formula & symmetry & functional & E_f [eV per atom] \\
\hline
PdPtSn₂S₆ & Cm, #8 & rev-vdW-DF2 & -0.42 \\